Simulation summary

At the r²SCAN on r²SCAN+rVV10 geometries level, an N atom (bonded to 3 Si, and to Si of the surface) of intact adsorbed trisilylamine on bare Si0.5Ge0.5(100) slab with surface dimers buckled in a p(2 × 2) pattern (at a coverage of 0.82/nm²) (remark: one random arrangement of the alloy; at best metastable, as a reacted form is lower) shows a N Bader charge (ground state) of -2.36 e, a QTAIM charge of N in the presence of the core hole, including the hole's charge of -1.81 e and a gain in QTAIM electron population of the adsorbate due to the core hole (exaggerates the charge transfer) of 0.29.
At the DD-r²SCAN + one-dimensional multiphonon theory with HSE06 coupling level, a H–C defect pair (H_{i}–C_{Si}) in quartz (SiO2) [P3221] (total spin moment of 1 μB in the 0 charge state and 0 μB in the -1 charge state, with a metastable structure in the 0 charge state) (remark: one charge is never the lowest (negative U); such values missed their lab check badly, and real capture can be far faster) shows a σ_n (direct multiphonon, 300 K, q = 0) of 7.6e-16 cm².
At the r²SCAN with a full core hole level, an O atom (neighbours In at 2.15 Å (which has 5 O), In at 2.15 Å (6 O), In at 2.15 Å (5 O)) in amorphous In-Ga oxide (In:Ga = 1:1) (defect-free, quenched sample 6, 1 eV broadening, energy scale calibrated to ZnO's measured peak) (remark: not checked against measurements; a learned potential made the glass) shows an O K-edge absorption cross section at the 1st of 3 peaks of 1.22 Mb, an O K-edge absorption cross section at the 2nd of 3 peaks of 0.83 Mb and a photoabsorption cross-section σ at the 3rd of 3 O K-edge peaks of 0.66 Mb.
At the harmonic transition-state theory on RPBE//rev-vdW-DF2 level, the dissociation of adsorbed HCOOH into adsorbed COOH and H on CO-precovered Ir(111) (3.9 CO per nm²) (slab cell with a surface area of 1.03 nm²) shows a log10 of the reverse rate coefficient in s⁻¹ per surface site at 300 °C, for unit coverages of the reacting species of 2.6.
At the HISS level, Zn replacing Hf near the interface of an amorphous HfO2 layer on amorphous InGaZn4O7 (a-HfO2 side, 1.9 Å from interface 2, site with 8 O nearest neighbors) (remark: one site in one model; shallow levels aren't counted; includes a wider rearrangement of the stack) shows a stable defect charge at E_F − E_V = 0, with E_V that of a-InGaZn4O7 of 0.00 e and a stable charge q with the Fermi energy at the amorphous InGaZn4O7 conduction-band edge of -2 e.
At the PBEsol (partly with r²SCAN force constants) + T-matrix and Boltzmann transport level, substitutional Bi on the Ga site in hexagonal GaN (+2 charge state, 1 × 10²⁰ defects per cm³, excluding phonon scattering by free carriers) (remark: the same calculation in r2SCAN missed its lab check on dopants that give free carriers; from a small supercell, whose images affect the defect strongly) shows an average phonon-defect scattering rate at 1 THz due to the mass difference only of 0.23 ns⁻¹, an average phonon-defect scattering rate at 1.5 THz due to the mass difference only of 1.5 ns⁻¹, an average phonon-defect scattering rate at 2 THz due to the mass difference only of 7.7 ns⁻¹, an average phonon-defect scattering rate at 3 THz due to the mass difference only of 160 ns⁻¹, an average phonon-defect scattering rate at 4 THz due to the mass difference only of 56 ns⁻¹ and an average phonon-defect scattering rate at 6 THz due to the mass difference only of 33 ns⁻¹.
At the DFT-r2SCAN level, a vacancy–vacancy defect pair (V_{O}–V_{O}) in α-Al2O3 (M_tot = 0 μ_B at q = +2, M_tot = 1 μ_B at q = +1) shows an offset ΔQ of the potential energy curve minima for charge states +2 and +1 of 1.42 amu^½ Å and a largest atom displacement on changing charge state, +2/+1 of 0.13 angstrom.
At the PBEsol on r²SCAN geometries level, the recoil ejection of GeF from the surface of surface formed when 1.6 F atoms per nm² are added to clean Ge(100) with p(2×2) dimer buckling (center-of-mass impulse on GeF along the outward normal, with its Ge atom 1.68 Å below the highest atom and 3 Ge-Ge bonds to the substrate, cell area 1.28 nm², T = 0 K) (remark: the same calculation in r2SCAN missed its lab check on differences between elements' cohesive energies) shows an E_removal (neutral GeF to infinite separation, unrelaxed) of 4.42 eV.
At the r²SCAN on HSE06 geometries level, Nb on Zr's site next to interstitial F in monoclinic ZrO2 [P21/c] (charge -2, spin 1, about C1 symmetry, nucleus: O with 2 Zr at 2.01 to 2.03 Å and 1 Nb at 2.10 Å, 2.1 Å from the atom with the most spin) shows a Voronoi atomic spin population ρ of 0.060 electrons.
According to DD-PBE0 on HSE06 geometries, an Y–Al defect pair (Y_{Zr}–Al_{Zr}) in HfZrO4 (hafnium zirconium oxide) [Pc] (polar orthorhombic phase, Hf and Zr in alternate (001) planes, charge -1, spin 1/2, about C1 symmetry, nucleus: Y with 8 O at 2.14 to 3.04 Å, part of the defect, 2.58 Å from the atom with the most spin) (remark: this charge is never the stable one) has a Voronoi atomic spin population ρ of 0.001 electrons.
At the r²SCAN+rVV10 level, one Kr atom in vitreous SnO2 (at the TS, bottleneck of one cell, d(center–nearest atom) = 1.55 Å in the unperturbed host, guest–host d_min = 2.51 Å for Kr···O) (remark: a learned potential made the glass; bonds of the glass change; what the saddle joins is unconfirmed; one of the path's saddles is unconfirmed, so the barrier may be too low; a lower path may be missing; the top is approximate, as no saddle converged) shows a Kr Bader charge of 0.03 e, a maximum host-atom displacement of 1.01 angstrom and a host strain energy of 3.36 eV.
At the r²SCAN+rVV10//rev-vdW-DF2 level, the splitting of SiH3N(CH3)2* into N(CH3)2* and SiH3* on the silicon-terminated (10-12) face of NbSi2 already carrying 16.3 adsorbed fluorine atoms per square nanometer (slab cell with a surface area of 1.53 nm²) (remark: the same calculation in rev-vdW-DF2 missed its lab check on clean surfaces' barriers; the surface itself rearranges; it may split as it lands; the layer has a lower arrangement that the search missed; a structure isn't fully relaxed; the layer rearranges into a higher form than its reference, and a lower one may exist; may include a further rebuilding of the surface; the barrier may be too low, as DFT didn't follow the whole path) shows an activation energy (E_a) relative to the adsorbed reactant state of 2.06 eV.
At the DFT-r2SCAN level, a Zn atom (bonded to 4 O; 2.57 Å from the defect) at interstitial H (charge -1; as a hydroxyl; nearest metals Ga at 2.4 Å, In at 2.4 Å, Ga at 2.5 Å, Zn at 2.6 Å and Ga at 2.7 Å) in amorphous In-Ga-Zn oxide (In:Ga:Zn = 1:4:1) (remark: such values missed their lab check; a learned potential made the glass; metals trap two of the electrons, and in HSE06 such forms are almost never as stable as charge +1) shows a zinc-67 quadrupolar coupling C_Q of -16.0 MHz and an EFG asymmetry parameter η of 0.42.
According to DFT-HSE06, Be on Ga's site next to Cl on O's site in β-Ga2O3 [C2/m] (in its lowest form at each charge) (remark: the spin is unsure; not checked against measurements) has a minimum eigenvalue of the elastic dipole tensor P(q = +2), electron chemical potential at the VBM (positive for a defect that expands the host) of -5.6 eV, a middle principal elastic dipole moment at charge +2, Fermi level at VBM (sign convention: positive expands the crystal) of 4.8 eV and a largest principal elastic dipole component, q = +2, Fermi level referenced to and set at the VBM (positive sign for lattice dilation) of 15.5 eV.
At the r²SCAN ΔSCF level, a La–C defect pair (La_{Hf}–C_{O}) in baddeleyite-type HfO2 (charge +3, on the O site with 3 Hf at 2.04 to 2.14 Å, atom: O with 2 Hf at 1.96 to 2.11 Å and 1 La at 2.39 Å, 2.4 Å from the defect) (remark: such values missed their lab check) shows an O 1s core-level shift relative to the same site in the perfect crystal of 0.56 eV, an O 1s core-level binding energy shift relative to the average over O sites in the perfect crystal of 0.31 eV, an initial-state contribution to the O 1s core-level shift relative to the same site in the perfect crystal of 0.65 eV and a final-state term of the O 1s CLS (referenced to the equivalent site in the defect-free bulk) of -0.09 eV.
At the HSE06-D3(BJ)//r²SCAN+rVV10 level, the etch step (*O)Si(OH)3 + H2O(g) → *OH + Si(OH)4(g) (H2O breaking the last Si-O back bond, with a neighbouring group of the surface as the proton's relay; once the site has reacted with 2 H2O) on amorphous Si2N2O with NH2, OH and NH surface densities of 1.7, 3.4 and 3.4 nm⁻², respectively (initial d(Si-O) = 1.62, 1.63, 1.63, 1.68 Å at the reacting Si, 1.68 Å bond broken, cell area 1.18 nm²) (remark: one patch of a glass that a learned potential made; one site of one small amorphous model; the surface is metastable, as it has a lower form) shows a calculated band gap of the thin slab before the reaction step, including surface states of 5.09 eV, an E_HOMO (slab, before reaction, vs. vacuum) of -6.14 eV and a position of the slab's lowest empty level prior to reaction, with the vacuum level set to zero of -1.05 eV.